First-principles data

Compound & Symmetry & Case & Functional & Remark & Smallest-magnitude principal value of the ¹⁷⁷Hf hyperfine tensor [MHz] & Intermediate-magnitude principal value of the ¹⁷⁷Hf hyperfine tensor [MHz] & ¹⁷⁷Hf principal hyperfine coupling constant (largest in magnitude) [MHz] \\
\hline
monoclinic hafnium dioxide & P2$_1$/c & La$_{Hf}$–V$_{O}$, charge +2, spin 1/2, on the O site with 3 Hf at a mean 2.08 Å, about C1 symmetry, nucleus: Hf with 7 O at 2.06 to 2.18 Å, 4.34 Å from the atom with the most spin & HSE06 & the isotropic part lacks core polarization & 3.52 & 3.82 & 7.33 \\